the reaction Mo((CH3)3CN)2Cl2* → Mo((CH3)3CN)2Cl* + Cl* on Mo(110) precovered with 3.4 C2H5 per nm² (A = 1.75 nm²) was studied in rev-vdW-DF2 (remark: this method missed its lab check on clean surfaces' barriers; it may split as it lands; the saddle has no imaginary mode on a rigid slab), where its activation energy from the adsorbed reactant equals 0.09 eV.
HCHO* → HCO* + H* on Cp-precovered Rh(111) (1.9 Cp/nm²) (A = 1.57 nm²) was studied in rev-vdW-DF2 (remark: this method missed its lab check on clean surfaces' barriers), where its activation energy from the adsorbed reactant equals 0.09 eV and its reverse E_a relative to isolated adsorbed products equals 0.64 eV.